PdSiS₃ (#12), (20-3) surface plane by r²SCAN+rVV10 => surface energy per unit area 0.18 J m-2
CaPb₁₆Zn₃Ti₄Nb₈O₄₈ (#8) by HSE06 => calculated VBM–CBM gap 3.19 eV
Ti₆C₂N (#12) by r2SCAN => crystal density 4.61 g/cc, energy above the lowest-energy combination of other phases 25 meV/atom, atomization energy per atom 6.31 eV per atom, density of states at the Fermi energy 0.48 per eV per atom
Tb₃CuGeSe₇ (#173), (10-10) surface plane by RPBE => hydrogen adsorption energy calculated with the RPBE functional 0.78 eV
In5Bi3 (I4/mcm) by PBEsol => bulk elastic modulus 46 GPa
NiZnAl4 (I4/mcm), (001) surface, no spin by r2SCAN => surface energy per unit area 1.28 J m-2
AgCuHgSnTe4 (I-4) by r²SCAN+rVV10 => G 16 GPa, Young's modulus 43 GPa
ZnNiTe₃O₈ (#5) by HSE06 => maximum local magnetic moment 1.72 μ_B, volume magnetization μ0M 0.00 T, ferromagnetic stabilization energy relative to the lowest competing magnetic order -4 meV per magnetic atom
SrBi₂O(BO₃)₂ (#176) by r2SCAN => G 36 GPa, Young's modulus 92 GPa
Y₂₄Cu₇NiO₄₈ (#2) by r²SCAN+U => G 68 GPa, Young's modulus 178 GPa
chalcopyrite ZnGeAs₂ by r2SCAN => crystal density 5.31 g/cc, atomization energy per atom 3.00 eV per atom [measured: density = 5.29 g/cm³ (298 K, pycnometry)]
Sn3Sb4 (R-3m) by r²SCAN+rVV10 => mean atomic volume 29.2 A^3/atom
Ta₂Mo₅ (#166) by r2SCAN => bulk elastic modulus 255 GPa
tetragonal SrHfO₃, cesium incorporated on the strontium sublattice by the study of a defect (r²SCAN, against HSE06's band edges, with one trapped carrier's self-interaction removed) => defect formation energy (DFE) with EF at the center of the band gap, under defect-favoring growth conditions -0.25 eV
Ti₄CuAg (#123) by r2SCAN => mean atomic volume 16.1 A^3/atom
Hf₆Rh₇Ga₁₆ (#225), (331) surface plane by r2SCAN => surface energy per unit area 1.56 J m-2